Simulation summary

bixbyite scandia, pair made of an oxygen monovacancy and scandium-site aluminum, charge +1, C1 symmetry, atom: the defect's Al, with 5 O as neighbours by PBEsol at r2SCAN's lattice → highest local vibrational mode (LVM) frequency with only this atom allowed to move 412 1/cm